Formula & System & Method & Result \\
\hline
gas-phase protonolysis TS for Sn(CH3O)Cl3 + CH3OH → Sn(CH3O)2Cl2 + HCl & singlet path & ωB97X-D3(BJ) & H-Cl distance (forming bond) 1.44 Å; H-Cl Mayer bond order (forming bond) 0.67 \\
post-reaction complex of the gas-phase protolysis HfH2Cl2 + H2 → HfH3Cl + HCl & singlet & ωB97X-D3(BJ) & H-Cl distance (bond that the reaction forms) 1.29 Å; H-Cl Mayer bond order (bond that the reaction forms) 0.95 \\
gas-phase protonolysis TS for RuCl2(CO)3 + CH3OH → Ru(CH3O)Cl(CO)3 + HCl & singlet path & ωB97X-V & H-Cl distance (forming bond) 1.30 Å; H-Cl Mayer bond order (forming bond) 0.91 \\
the reactant complex of the gas-phase protolysis WO2Cl2 + H2O2 → WO2(OOH)Cl + HCl & singlet & ωB97X-D3(BJ) & H-Cl distance (bond that the reaction forms) 2.74 Å; H-Cl Mayer bond order (bond that the reaction forms) 0.00 \\
the transition state of the gas-phase protolysis GeCl(OH)3 + H2O → Ge(OH)4 + HCl & singlet path & ωB97X-D3(BJ) & H-Cl distance (forming bond) 1.89 Å; H-Cl Mayer bond order (forming bond) 0.25 \\
the transition state of the gas-phase protolysis NiH(tmeda)Cl + H2 → NiH2(tmeda) + HCl & singlet path; tmeda: tetramethylethylenediamine & ωB97X-D3(BJ) & H-Cl distance (forming bond) 1.56 Å; H-Cl Mayer bond order (forming bond) 0.49 \\
the reactant complex of the gas-phase protolysis WCl5 + PH3 → W(PH2)Cl4 + HCl & doublet & ωB97X-D3(BJ) & H-Cl distance (bond that the reaction forms) 3.12 Å; H-Cl Mayer bond order (bond that the reaction forms) 0.00 \\
post-reaction complex of the gas-phase protolysis AlCl2F + HF → AlClF2 + HCl & singlet & ωB97X-D3(BJ) & H-Cl distance (bond that the reaction forms) 1.29 Å; H-Cl Mayer bond order (bond that the reaction forms) 0.93 \\
pre-reaction complex of the gas-phase protolysis YCl3 + CH3OH → Y(CH3O)Cl2 + HCl & singlet & ωB97X-D3(BJ) & H-Cl distance (bond that the reaction forms) 3.23 Å; H-Cl Mayer bond order (bond that the reaction forms) 0.00 \\
the reactant complex of the gas-phase protolysis Zr(NH2)3Cl + NH3 → Zr(NH2)4 + HCl & singlet & ωB97X-D3(BJ) & H-Cl distance (bond that the reaction forms) 3.09 Å; H-Cl Mayer bond order (bond that the reaction forms) 0.00 \\
gas-phase protonolysis TS for MoOCl3 + N2H4 → MoO(NH2NH)Cl2 + HCl & doublet path & ωB97X-D3(BJ) & H-Cl distance (forming bond) 1.70 Å; H-Cl Mayer bond order (forming bond) 0.44 \\
pre-reaction complex of the gas-phase protolysis Ti(NH2)2Cl2 + NH3 → Ti(NH2)3Cl + HCl & singlet & ωB97X-D3(BJ) & H-Cl distance (bond that the reaction forms) 3.01 Å; H-Cl Mayer bond order (bond that the reaction forms) 0.00 \\
gas-phase protonolysis TS for Nb(NH2)Cl4 + NH3 → Nb(NH2)2Cl3 + HCl & singlet path & ωB97X-D3(BJ) & H-Cl distance (forming bond) 1.35 Å; H-Cl Mayer bond order (forming bond) 0.81 \\
activated complex in the gas-phase protolytic reaction RhCl3 + (CH3)3CNH2 → Rh((CH3)3CNH)Cl2 + HCl & triplet path & ωB97X-D3(BJ) & H-Cl distance (forming bond) 1.35 Å; H-Cl Mayer bond order (forming bond) 0.81 \\